First-principles data

- Cl-covered monoclinic HfO2(-111), 9.2 Cl atoms/nm², ligand transfer Cl* + SiI(CH3)3 → I* + SiCl(CH3)3, which hands I to a top Hf atom (originally bonded to 4 O and 3 Cl), 1.31 nm² surface cell: r2SCAN+rVV10 (remark: a far lower form of the product probably exists; includes the strain of a crowded layer) bond length of the newly formed I–Hf bond in the product state 2.87 angstrom